Calculations on ordered In0.25Ga0.75As0.5Sb0.5 [#35] with GAM yield a bulk modulus of 41 GPa. With rVV10, we obtain for Lu substituting for La in fergusonite LaNbO4 [C2/c] (1 in 4) (remark: doubtful: it includes the strain energy of another functional's geometry) a substitution energy of 0.42 eV. With BEEF-vdW, we obtain for NbNiSi [#62] a density of states within about 0.4 eV of the Fermi level of 0.617 states/eV per atom. With PBEsol, we obtain for a thin film exposing the (100) face of N3V4 (~8 Å thick) a lattice constant a of 4.035 Å, a lattice constant b of 7.948 Å, a mean distance to the nearest neighbour of 1.946 Å and a height between the outermost atoms of 6.432 Å. Calculations on Ir3Rh [P63/mmc] with r2SCAN yield a density of states within about 0.4 eV of the Fermi level of 1.135 states/eV per atom. With HSEsol, we obtain for the (10-10) surface of ZrNi2Sn [P63/mmc] (3.7 Å film) a computed band gap of 0.00 eV. In the lab, bulk ZrNi2Sn (Heusler, Fm-3m) shows a band gap of 0 eV (a metal, no gap). Calculations on CaMgSe2 [#38] with PET-MAD-S 1.6 (machine-learned potential) yield a bulk modulus of 45 GPa. Calculations on a sulfur substitutional on oxygen in NiO6RaSrW [#216] (1 of 24 replaced) with BEEF-vdW (remark: not the ground state) yield a net spin moment of the cell of 8 μB and a largest spin moment on one atom of 1.607 μB. With PBEsol, we obtain for the (11-20) face of BMg [#166] (4.7 Å thick film) a work function of 3.82 eV. With MS0, we obtain for a palladium substitutional on copper (site 4 of 6) in Cu15In4 [#123] (x_Pd = 6.67%) a density of states within about 0.4 eV of the Fermi level of 0.293 states/eV per atom. With LAK, we obtain for neutral interstitial aluminum in ordered AlAs0.875Sb0.125 [#8] (cell size N_atoms = 48) a computed widest gap near the Fermi level of 1.083 eV and a computed gap between filled and empty levels of 0.000 eV. With r2SCAN, we obtain for ordered Sr2Al2.5Ga0.5 [#38] a volume of 30.0 Å³/atom.